DFT results

According to r2SCAN on HSE06 geometries, Tc_Si in alpha-quartz SiO₂ (charge +1, spin 1, about C2 symmetry, nucleus: O with 1 Si at 1.66 Å and 1 Tc at 1.80 Å, 1.8 Å from the atom with the most spin, mean of 2 alike) has a quadrupole coupling eQVzz/h of ¹⁷O of -4.86 MHz and a net spin on the atom (in its Voronoi cell) of 0.137 electrons.
At the r2SCAN level, Si_Hf in orthorhombic HfO₂ (Pca2₁, #29) (net spin 1 μB at charge +1 and 0 μB at charge 0) (remark: from an extrapolated curve; such barriers missed their lab check, and real ones can be far lower) shows a Marcus capture barrier (electron capture at charge +1) of 1.99 eV, a classical capture barrier from the configuration-coordinate curves (hole capture at charge 0) of 0.20 eV and a Marcus capture barrier (hole capture at charge 0) of 0.21 eV.
At the HSE06 level, Fe_Zr in monoclinic ZrO₂ (net spin 5 μB at charge +1 and 4 μB at charge 0) (remark: the spin is unsure) shows a mass-weighted displacement ΔQ between the charge states (+1/0) of 2.85 amu^½ Å and a largest displacement of an atom between the charge states (+1/0) of 0.23 Å.
According to r2SCAN on r2SCAN+rVV10 geometries, an N atom (in C12H33HfN4, which has no bond to the surface; bonded to H, 2 C and Hf) of reacted Hf(NEtMe)4 (turned into C12H33HfN4 (with H from the slab, with no bond to the surface)) on Ru(0001)-(1×1)-H with H in all fcc hollows (coverage 0.63 per nm²) (remark: other products may be lower) has a Bader charge of N (ground state) of -1.23 e.
According to r2SCAN on r2SCAN+rVV10 geometries, a surface F atom (bonded to Al; 0.1 Å below the adsorbate-free surface's top heavy atom; one of 4 alike) beside intact adsorbed PH3 on AlN(0001), with three F for every four top Al atoms (coverage 1.00 per nm²) (remark: the slab has an unscreened polarization field; a bond of the surface opens) has a Bader charge of F (ground state) of -0.86 e, a Bader charge of F (with the core hole, counting its charge) of -0.01 e and a range of the initial-state F 1s shifts over the like atoms (highest less lowest) of 0.58 eV.
At the HSE06 on r2SCAN geometries level, an O atom (bonded to 2 In and 2 Zn at 1.97 to 2.23 Å) in amorphous In-Ga-Zn-O (In:Ga:Zn = 2:1:3) (defect-free, quenched sample 6) (remark: such values missed their lab check; a learned potential made the glass) shows a quadrupole coupling C_Q of ¹⁷O of -1.93 MHz.
At the PBEsol ΔSCF on r2SCAN+rVV10 geometries level, a Zn atom (bonded to 3 O of the surface) of the adsorbed product of the step O-H* + O-ZnEt* → (O)2Zn* + C2H6 (earlier: ZnEt2 binds at O-H and loses Et as C2H6) on α-Al₂O₃ (0001) (hydroxylated, bridging OH: 15.3 nm⁻²) (coverage 0.73 per nm²) (remark: not checked against measurements; the product may have lower forms) shows a core-level Zn 2p3/2 binding-energy shift (relative to Zn bonded to 2 C in gaseous ZnEt2) of -2.65 eV.
At the r2SCAN level, an O atom (bonded to 1 In, 1 Ga and 2 Zn; 3.49 Å from the defect) at interstitial H (charge +1; as a hydroxyl; nearest metals Zn at 2.4 Å, Zn at 2.4 Å, Zn at 2.4 Å, Zn at 2.6 Å and In at 2.7 Å) in amorphous In-Ga-Zn oxide (In:Ga:Zn = 1:1:4) (remark: such values missed their lab check; a learned potential made the glass; includes a lasting rearrangement of the glass) shows a quadrupole coupling C_Q of ¹⁷O of 1.19 MHz and a field-gradient asymmetry η of 0.78.
At the r2SCAN on HSE06 geometries level, Coᵢ in ZB GaAs (charge +1, spin 1, about Td symmetry, nucleus: As with 4 Ga at 2.41 to 2.46 Å, 4.98 Å from the atom with the most spin, mean of 4 alike) (remark: the isotropic part lacks core polarization; in a test radical the isotropic part was over 25% off the all-electron value) shows an isotropic ⁷⁵As hyperfine coupling a of -1.84 MHz and an axial ⁷⁵As hyperfine coupling b (A∥ = a + 2b) of -0.02 MHz.
At the rev-vdW-DF2 level, the reaction CHCF* → CCF* + H* on Ir(100) (remark: this method missed its lab check) shows an activation barrier from the adsorbed reactant of 1.16 eV and an energy of the transition state relative to the gas-phase reactant of -3.28 eV.
According to harmonic transition-state theory on rev-vdW-DF2, the elementary step *H₂O₂ → 2 *OH on Rh(111) in the presence of 9.9 preadsorbed CO species per nm² (1.01 nm² cell) (remark: this method missed its lab check on clean surfaces' barriers) has a log10 of the forward rate constant in s⁻¹ (200 °C) of 11.0, a log10 of the forward rate constant in s⁻¹ (300 °C) of 11.3, a log10 of the forward rate constant in s⁻¹ (400 °C) of 11.4 and a log10 of the backward rate constant in s⁻¹ (300 °C, per site at unit coverages) of -8.0.
At the r2SCAN on r2SCAN+rVV10 geometries level, one N2 molecule in amorphous HfAl2O5 (at one cell's lowest site, centred 0.73 Å from the nearest atom of the undisturbed glass, closest contact N to Hf 2.30 Å) (remark: not checked against measurements; a learned potential made the glass; bonds of the glass change; for the intact gas, which may also react with the glass; counted from a lower form of the glass) shows a solution energy (from the free gas, negative if bound) of 2.13 eV.